First-principles data

## amorphous In42Sn27Ge18Zr13 oxide
r2SCAN+rVV10 results
remark: a learned potential made the glass; this method failed its lab check; its conductivities tend to be low
κAF at 600 K: 0.887 W/(m·K)

## melt-quenched amorphous Si0.7Sr0.3O0.42N0.85
r2SCAN+rVV10 results
remark: a learned potential made the glass
specific heat capacity in the harmonic approximation at 100 K: 0.207 J g⁻¹ K⁻¹
specific heat capacity in the harmonic approximation at 150 K: 0.317 J g⁻¹ K⁻¹
specific heat capacity in the harmonic approximation at 200 K: 0.410 J g⁻¹ K⁻¹
specific heat capacity in the harmonic approximation at 250 K: 0.489 J g⁻¹ K⁻¹
specific heat capacity in the harmonic approximation at 300 K: 0.554 J g⁻¹ K⁻¹
specific heat capacity in the harmonic approximation at 400 K: 0.650 J g⁻¹ K⁻¹

## melt-quenched amorphous Si40N40O20, point defect C_{Si}, mean over sites
HSE results
remark: this method missed its lab check in oxides; a learned potential made the glass
vertical level position in the gap measured from EV, charge change 0 to -1: 4.46 eV
EC − Et, vertical transition 0 → -1: 0.22 eV
vertical level position in the gap measured from EV, charge change -1 to 0: 1.41 eV
EC − Et, vertical transition -1 → 0: 3.28 eV

## melt-quenched amorphous O62.5Al25Hf12.5, point defect S_{O}
HSE results
remark: this method missed its lab check; a learned potential made the glass
σ[ε_vert(+2→+1) − E_VBM] over sites: 0.51 eV
σ[ε_vert(+1→0) − E_VBM] over sites: 0.45 eV
σ[ε_vert(0→+1) − E_VBM] over sites: 0.38 eV

## amorphous Si50La31Zr19 oxynitride with 39% N
r2SCAN+rVV10 results
remark: a learned potential made the glass
electronic dielectric constant εel: 4.18
static dielectric constant: 16.5

## melt-quenched amorphous Al0.75Si0.16Y0.09O0.81N0.52
r2SCAN+rVV10 results
remark: a learned potential made the glass; this method failed its lab check; its conductivities tend to be low
κAF(300 K): 1.28 W/(m·K)
Dth at 300 K: 0.556 mm²/s

## melt-quenched amorphous Si0.58Y0.42O1.56N0.15
HSE results
remark: a learned potential made the glass
computed band gap Eg including band-tail states: 4.933 eV

## amorphous Ge25As24Te51
r2SCAN+rVV10 results
remark: a learned potential made the glass
specific heat capacity in the harmonic approximation at 100 K: 0.186 J g⁻¹ K⁻¹
specific heat capacity in the harmonic approximation at 150 K: 0.214 J g⁻¹ K⁻¹
specific heat capacity in the harmonic approximation at 200 K: 0.227 J g⁻¹ K⁻¹
specific heat capacity in the harmonic approximation at 250 K: 0.233 J g⁻¹ K⁻¹
specific heat capacity in the harmonic approximation at 300 K: 0.237 J g⁻¹ K⁻¹
specific heat capacity in the harmonic approximation at 400 K: 0.241 J g⁻¹ K⁻¹